Cl5 F1 Rb2 Si1 (I4mm) by r²SCAN+rVV10 => electron effective mass mn* (density of states) 0.60 m0, effective conduction band density of states (300 K) 1.2e+19 cm^-3, energy separation to the next conduction band 2.21 eV, hole effective mass 1.8 m0, valence band DOS mass 3.3 m0, effective DOS Nv (T = 300 K) 1.5e+20 cm^-3
Cs4AuSF (I4mm) by r²SCAN+rVV10 => electron effective mass mn* (density of states) 3.0 m0, effective conduction band density of states (300 K) 1.3e+20 cm^-3, energy separation to the next conduction band 1.16 eV, hole effective mass 7.5 m0, valence band DOS mass 12 m0, effective DOS Nv (T = 300 K) 1e+21 cm^-3
NaCdSe (P-1) by r²SCAN+rVV10 => electron effective mass mn* (density of states) 0.75 m0, effective conduction band density of states (300 K) 1.6e+19 cm^-3, energy separation to the next conduction band 0.97 eV, hole effective mass 0.60 m0, valence band DOS mass 1.6 m0, effective DOS Nv (T = 300 K) 4.9e+19 cm^-3
Cr1 F6 Na1 Zn1 (P-31c) by r²SCAN+U => electron effective mass mn* (density of states) 23 m0, effective conduction band density of states (300 K) 2.7e+21 cm^-3, ΔE to next CB (same spin) 0.00 eV, separation between the spin-up and spin-down conduction band minima 0.67 eV, hole effective mass 28 m0, valence band DOS mass 22 m0
Ag1 Cu1 F6 (P312) by r2SCAN => electron effective mass mn* (density of states) 2.3 m0, effective conduction band density of states (300 K) 8.9e+19 cm^-3, ΔE to next CB (same spin) 0.10 eV, separation between the spin-up and spin-down conduction band minima 0.39 eV, hole effective mass 1.8 m0, valence band DOS mass 1.8 m0
chalcopyrite CuAlS2 by r2SCAN => electron effective mass mn* (density of states) 0.54 m0, effective conduction band density of states (300 K) 1e+19 cm^-3, energy separation to the next conduction band 0.02 eV, hole effective mass 1.5 m0, valence band DOS mass 1.5 m0, effective DOS Nv (T = 300 K) 4.4e+19 cm^-3 [measured: hole mass 1.1 m_e (single crystal, heavy holes, topmost valence band V1, from exciton translation mass 1.0-1.3, exciton reflectivity analysis)]
Na2MnNpSe4 (P2/m) by r2SCAN => electron effective mass mn* (density of states) 8.0 m0, effective conduction band density of states (300 K) 5.7e+20 cm^-3, ΔE to next CB (same spin) 0.02 eV, hole effective mass 1.5 m0, valence band DOS mass 2.7 m0, effective DOS Nv (T = 300 K) 1.1e+20 cm^-3
PbTe5O11 (C2/c) by r2SCAN => electron effective mass mn* (density of states) 5.6 m0, effective conduction band density of states (300 K) 3.4e+20 cm^-3, energy separation to the next conduction band 0.00 eV, hole effective mass 3.5 m0, valence band DOS mass 4.4 m0, effective DOS Nv (T = 300 K) 2.3e+20 cm^-3
In1 Mo1 O6 Sn1 (P4_2nm) by r²SCAN+U => electron effective mass mn* (density of states) 4.4 m0, effective conduction band density of states (300 K) 2.3e+20 cm^-3, ΔE to next CB (same spin) 0.27 eV, hole effective mass 2.6 m0, valence band DOS mass 5.1 m0, effective DOS Nv (T = 300 K) 2.9e+20 cm^-3
At6 Cs2 Ta1 (I4/mmm) by r²SCAN+rVV10 => electron effective mass mn* (density of states) 3.2 m0, effective conduction band density of states (300 K) 1.5e+20 cm^-3, ΔE to next CB (same spin) 0.00 eV, hole effective mass 1.6 m0, valence band DOS mass 2.4 m0, effective DOS Nv (T = 300 K) 9.3e+19 cm^-3
Br6 Hf1 Mn1 (P-31c) by r²SCAN+U+rVV10 => electron effective mass mn* (density of states) 9.0 m0, effective conduction band density of states (300 K) 6.8e+20 cm^-3, ΔE to next CB (same spin) 0.01 eV, hole effective mass 8.5 m0, valence band DOS mass 16 m0, effective DOS Nv (T = 300 K) 1.6e+21 cm^-3
Ba2 Co1 O4 (Pnma) by r²SCAN+U => electron effective mass mn* (density of states) 16 m0, effective conduction band density of states (300 K) 1.6e+21 cm^-3, ΔE to next CB (same spin) 0.00 eV, hole effective mass 15 m0, valence band DOS mass 8.6 m0, effective DOS Nv (T = 300 K) 6.3e+20 cm^-3
AgAl5Te8 (P-42m) by r²SCAN+rVV10 => electron effective mass mn* (density of states) 0.92 m0, effective conduction band density of states (300 K) 2.2e+19 cm^-3, energy separation to the next conduction band 0.00 eV, hole effective mass 0.77 m0, valence band DOS mass 2.8 m0, effective DOS Nv (T = 300 K) 1.2e+20 cm^-3
C10H19NO6 (P1) by r²SCAN+rVV10 => electron effective mass mn* (density of states) 3.4 m0, effective conduction band density of states (300 K) 1.5e+20 cm^-3, energy separation to the next conduction band 0.34 eV, hole effective mass 3.8 m0, valence band DOS mass 4.4 m0, effective DOS Nv (T = 300 K) 2.3e+20 cm^-3
H6 Mg1 Mn1 Rb2 (P-3m1) by r2SCAN => electron effective mass mn* (density of states) 3.4 m0, effective conduction band density of states (300 K) 1.6e+20 cm^-3, ΔE to next CB (same spin) 0.45 eV, hole effective mass 11 m0, valence band DOS mass 13 m0, effective DOS Nv (T = 300 K) 1.1e+21 cm^-3
S6 Sb1 Tl3 Y2 (C2/m) by r²SCAN+rVV10 => electron effective mass mn* (density of states) 0.33 m0, effective conduction band density of states (300 K) 4.8e+18 cm^-3, energy separation to the next conduction band 0.99 eV, hole effective mass 0.55 m0, valence band DOS mass 0.55 m0, effective DOS Nv (T = 300 K) 1e+19 cm^-3